DFT results

[MACE-MPA-0 (machine-learned potential)] hexagonal ThHg2 in No. 194 (remark: doubtful: it relaxed to a cell whose proportions differ from the given one's by over 8%): lowest ω_opt(Γ) (< 0 if imaginary) = 42.75 cm-1
[PBEsol] rhombohedral InAlPAs in No. 160, +3% (0001) biaxial strain: lowest ω_opt(Γ) (< 0 if imaginary) = 68.97 cm-1
[MACE-MPA-0 (machine-learned potential)] Ga2PSb in R3m, on the lattice of In2PSb: lowest ω_opt(Γ) (< 0 if imaginary) = 64.89 cm-1
[LDA] monoclinic CuFeI4 in No. 8 (remark: doubtful): lowest ω_opt(Γ) (< 0 if imaginary) = 21.86 cm-1
[PBEsol] trigonal W2Mo in No. 164: lowest ω_opt(Γ) (< 0 if imaginary) = 159.6 cm-1
[PBE+D3(BJ)] monoclinic ZnSnF6 in No. 6: lowest ω_opt(Γ) (< 0 if imaginary) = 49.47 cm-1
[LDA] rhombohedral TlBiS2 in No. 166: lowest ω_opt(Γ) (< 0 if imaginary) = 52.30 cm-1
[PBEsol] rutile MgF2 in P42/mnm, +0.5% biaxial strain in the (001) plane: lowest ω_opt(Γ) (< 0 if imaginary) = 86.77 cm-1, mean clamped-ion dielectric constant = 1.997, orientationally averaged refractive index in the long-wavelength limit = 1.413, Δn (ne − no) = 0.011 [measured: unstrained MgF2 (P42/mnm): refractive index 1.39 (at 633 nm), size of the birefringence 0.012 (single crystal, at 589.3 nm); unstrained MgF2 (rutile, P42/mnm): electronic permittivity 1.9]
[PBE+D3(BJ)] orthorhombic Au2BrI in No. 38, in the Au2ClI lattice: lowest ω_opt(Γ) (< 0 if imaginary) = 48.88 cm-1
[BLYP] InI3, freestanding sheet: lowest ω_opt(Γ) (< 0 if imaginary) = 31.70 cm-1
[LDA] cassiterite (SnO2), -2% uniaxial strain parallel to [001]: lowest ω_opt(Γ) (< 0 if imaginary) = 31.97 cm-1
[PBEsol] orthorhombic Mg3ZnO4 in No. 65, +1.2% (001) biaxial strain: lowest ω_opt(Γ) (< 0 if imaginary) = 150.9 cm-1, mean clamped-ion dielectric constant = 3.626
[GFN1-xTB (tight binding)] InGaPAs in R3m: lowest ω_opt(Γ) (< 0 if imaginary) = 34.84 cm-1
[PET-MAD-S 1.6 (machine-learned potential)] monoclinic In2Ga2S3Se in No. 6: lowest ω_opt(Γ) (< 0 if imaginary) = 52.86 cm-1
[r2SCAN] α-Li2O, +2.4% (110) biaxial strain (remark: doubtful): lowest ω_opt(Γ) (< 0 if imaginary) = 442.6 cm-1
[MACE-MPA-0 (machine-learned potential)] hexagonal Be2TaVGa2 in No. 187: lowest ω_opt(Γ) (< 0 if imaginary) = 145.8 cm-1
[MACE-MPA-0 (machine-learned potential)] HfZr2GeSe8 in Pmm2: lowest ω_opt(Γ) (< 0 if imaginary) = -75.27 cm-1
[GFN1-xTB (tight binding)] trigonal SnGe3 in No. 164, under biaxial strain of +4.5% in the (0001) plane, other dimensions fixed: lowest ω_opt(Γ) (< 0 if imaginary) = 35.47 cm-1
[PBEsol] orthorhombic CaSi6N8 in No. 44: lowest ω_opt(Γ) (< 0 if imaginary) = -25.52 cm-1, mean clamped-ion dielectric constant = 4.633, orientationally averaged refractive index in the long-wavelength limit = 2.152
[PBEsol] rhombohedral GaAlSb2 in No. 160, -1.5% uniaxial strain parallel to [0001]: lowest ω_opt(Γ) (< 0 if imaginary) = 41.72 cm-1
[PBEsol] tetragonal Zn4CdS5 in No. 119: lowest ω_opt(Γ) (< 0 if imaginary) = 55.22 cm-1
[r2SCAN] orthorhombic TaNb2C3 in No. 71, +1% (001) biaxial strain: lowest ω_opt(Γ) (< 0 if imaginary) = 123.4 cm-1
[PET-MAD-S 1.6+D3(BJ) (machine-learned potential)] wurtzite InP in P63mc: lowest ω_opt(Γ) (< 0 if imaginary) = 53.03 cm-1
[PBEsol] rhombohedral Al5P2As3 in No. 160: lowest ω_opt(Γ) (< 0 if imaginary) = 53.41 cm-1
[PBE] orthorhombic SnGeO4 in No. 65, +2.4% uniaxial strain parallel to [010]: lowest ω_opt(Γ) (< 0 if imaginary) = 122.4 cm-1
[PET-OMat-S (machine-learned potential)] KNaH2 in P4/mmm, +3% shear strain between [110] and [001]: lowest ω_opt(Γ) (< 0 if imaginary) = -122.4 cm-1
[PBE+D3(BJ)] 1T-TiTe2, under biaxial strain of +3% in the (0001) plane, other dimensions fixed: lowest ω_opt(Γ) (< 0 if imaginary) = 98.65 cm-1
[LDA] rhombohedral Cs2HF in No. 166 (remark: doubtful): lowest ω_opt(Γ) (< 0 if imaginary) = 47.51 cm-1
[PET-OMat-S (machine-learned potential)] rhombohedral Pd4Se3S5 in No. 146: lowest ω_opt(Γ) (< 0 if imaginary) = 68.36 cm-1
[SevenNet-l3i5 (machine-learned potential)] rhombohedral ScBi2AlO6 in No. 146: lowest ω_opt(Γ) (< 0 if imaginary) = 76.75 cm-1
[PBEsol] orthorhombic TiNbSi2 in No. 65, +1.2% (001) biaxial strain: lowest ω_opt(Γ) (< 0 if imaginary) = 67.60 cm-1
[PET-MAD-S 1.6 (machine-learned potential)] orthorhombic W2MoO9 in No. 65: lowest ω_opt(Γ) (< 0 if imaginary) = -354.5 cm-1